Computed values

DFT (r2SCAN) run on RuTi (Pm-3m, no. 221), lithium diffusion by exchange with a vacancy, on Ru's site, paired with a vacancy of Ru (remark: not checked against measurements) finished: vacancy–solute binding energy, positive for attraction = 0.01 eV
r2SCAN+rVV10 run on a shorted capacitor of wurtzite Al0.67Sc0.33N (0001) between Mo(110) electrodes, 8 cation planes thick, ordered alloy with zigzag chains of the rarer cation, bcc Mo strained to fit the film, abrupt single-domain model, with 1/3 H added for each outermost cation at its top interface, polarized toward the top interface (remark: not checked against measurements) finished: out-of-plane polarization at the film center normalized to the bulk value = 103 %
ωB97M-V//ωB97X-D3(BJ) run on the gas-phase protolysis Ti(CH3)Cl3 + CH3OH → Ti(CH3O)(CH3)Cl2 + HCl (remark: this method missed its lab check on activation energies) finished: enthalpy barrier at 298 K with respect to the free reactants on the singlet potential energy surface = 16.5 kJ mol⁻¹
PBEsol on HSE06 geometries run on 3C-carborundum (F-43m, no. 216), complex of substitutional boron on the carbon site and a vacancy on the carbon sublattice, 3C polytype, charge 0, spin 1/2, about Cs symmetry (remark: not a gapped ground state in this method) finished: net unpaired spin on all boron atoms combined = 0.00 electrons, net unpaired spin on all carbon atoms combined = 0.29 electrons, net unpaired spin on all silicon atoms combined = 0.71 electrons
hybrid DFT (HSE06) run on wurtzite ZnO (P63mc), Cu on Zn's site next to Na on Zn's site, in its lowest form at each charge (remark: not checked against measurements) finished: relaxation volume at charge -1, Fermi level at the top of the valence band = 4.5 Å^3, charge-state -1 relaxation volume, Fermi level pinned to the conduction band edge = 1.9 Å^3, biaxial strain coefficient of the formation energy ((001) plane, tensile strain positive) in charge state -1, Fermi energy at the valence-band maximum = -52 meV/%, rate of change of the formation energy with uniaxial-stress tensile strain along [100], q = -1, Fermi energy at the valence band edge, lowest value over orientations = -22 meV/%, maximum strain derivative of the defect formation energy over orientations, uniaxial tension along [100], charge state -1, Fermi level at the VBM = -11 meV/%
LAK on r2SCAN geometries run on BN in the cubic F-43m structure with 1.56% of the B atoms replaced by Ge (1.3×10²¹ cm⁻³), periodic array of neutral dopants, at the undoped r2SCAN lattice, no spin-orbit coupling (remark: not checked against measurements) finished: free-electron-to-donor ratio n/ND = 1
DFT (r2SCAN) run on amorphous indium-zinc oxide (1:1 In:Zn), In atom (neighbours O at 2.16, 2.21, 2.23, 2.25 and 2.32 Å; H at 1.80 Å; nearest metal Zn at 2.98 Å; 1.8 Å from the defect) at interstitial H (charge -1; as H on metal; nearest metals In at 1.8 Å, In at 2.7 Å, Zn at 2.9 Å, In at 2.9 Å and Zn at 3.5 Å) (remark: such values missed their lab check, which had only other elements; a learned potential made the glass; the structure isn't a minimum in HSE06; usually not the lowest form at this charge; the sign means little, as η is near 1) finished: nuclear quadrupole interaction constant C_Q(¹¹⁵In) = 211 MHz, asymmetry parameter of the nuclear quadrupole interaction = 0.95
binary-encounter-Bethe (BEB) theory on G0W0 levels//ωB97X-D3(BJ) run on gaseous Rh(PMe3), name: (trimethylphosphine)rhodium (remark: not checked against measurements) finished: electron-impact TICS at 50 eV = 22.9 Å², electron-impact TICS at 70 eV = 23.5 Å², electron-impact TICS at 100 eV = 22.4 Å², electron-impact TICS at 200 eV = 17.4 Å², electron-impact TICS at 500 eV = 10.1 Å², electron-impact TICS at 1000 eV = 6.08 Å²
one-shot HSE06 on r2SCAN+rVV10 orbitals and geometries run on slab model of the tetragonal Hf0.5Zr0.5O2 (101) surface (P42/nmc, free-standing, 6 cation layers), indexed on a 3.6 × 3.6 × 5.2 Å cell, Hf and Zr in alternate planes, bare, doped with 2 Sm for Hf and 1 O vacancy per 45 Å² cell, dopants in the second cation layer (remark: not checked against measurements) finished: E_sol, Sm from bixbyite Sm2O3, monoclinic HfO2 given off = -0.749 eV per Sm
DFT (r2SCAN) run on non-crystalline In–Ga–Zn oxide with [In]:[Ga]:[Zn] = 1:3:6, Zn atom (bonded to 4 O; 2.62 Å from the defect) at interstitial H (charge -1; as a hydroxyl; nearest metals Zn at 2.6 Å, Zn at 2.6 Å, Zn at 2.6 Å, Ga at 2.7 Å and Zn at 2.7 Å) (remark: not checked against measurements; a learned potential made the glass; metals trap two of the electrons, and in HSE06 such forms are almost never as stable as charge +1; includes a lasting rearrangement of the glass; without the cell's charged background, about 0.2 eV higher per unit of positive charge; with the core hole its sign may differ) finished: initial-state contribution to the Zn 1s binding energy shift from the average over Zn atoms in the defect-free film = 0.12 eV, change in the atom's initial-state Zn 1s binding energy on introducing the defect = 0.14 eV
TASK run on nitrogen vacancy (V_N) in the vicinity of the HfO2/GaN(0001) interface, 4.1 Å into the GaN from interface 1, the Ga face, (0001), of GaN against HfO2, at a site bonded to 4 Ga (remark: one site in one model; one charge is only metastable; the same calculation in HSE06 missed its lab check) finished: (+2/+1) charge transition level above the VBM of GaN = -0.07 eV
PBE0-D3(BJ)/SMD//B3LYP-D4 with no outer waters and a literature proton hydration energy run on [Co(C5H7O2)(H2O)4]²⁺(aq) ⇌ [Co(C5H7O2)(OH)(H2O)3]⁺(aq) + H⁺(aq), ligand, in any protonation state: acetylacetonate (remark: the same calculation in ωB97M-V/SMD missed its lab check; the method's mean absolute error on like measurements is 4.1 log units) finished: pKa (25 °C) = 1.3